Calculated properties

Crystal  System  Theory  Remark  Result
oxygen vacancy (V_O) in low-density amorphous InGaZnO$_4$ (ρ = 5.24 g/cm³)  sample #2, 168 atoms  HSE06 + transition-state theory with r2SCAN prefactors  a learned potential made the glass; not checked against measurements  log10 of the defect's diffusivity in cm²/s (charge +2, at 100 °C) -22.8; log10 of the defect's diffusivity in cm²/s (charge +2, at 200 °C) -18.4; log10 of the defect's diffusivity in cm²/s (charge +2, at 300 °C) -15.6; log10 of the defect's diffusivity in cm²/s (charge +2, at 400 °C) -13.7
non-crystalline SiO$_2$ with 4.1 surface OH groups per square nanometer  reaction O-H* + Hf(NMe2)4 → O-Hf(NMe2)3* + HNMe2 (Hf(NMe2)4 = tetrakis(dimethylamido)hafnium) at a full inhibitor layer of methanesulfonic acid (bound by MeSO3H + OH* → CH3SO3* + H2O; 3.4 per nm²), lateral cell area: 1.45 nm²  r2SCAN+rVV10  not checked against measurements; one patch of a glass that a learned potential made; the slab has a lower form  reaction energy (from the separated reactants to the separated products) -0.51 eV
bare Ru(0001)  reaction [C5H5N]* + Ru(chd)(CO)3 → [C5H5N]Ru(chd)(CO)2* + CO (Ru(chd)(CO)3 = tricarbonyl(1,3-cyclohexadiene)ruthenium) at a full inhibitor layer of pyridine (bound by pyridine → pyridine*; 2.5 per nm²), 1.57 nm² cell  r2SCAN+rVV10  -  Bader charge of the reacting N atom at the transition state -1.10 e; Bader charge of the reacting Ru atom at the transition state 0.81 e; Bader charge of the reacting C atom at the transition state 1.10 e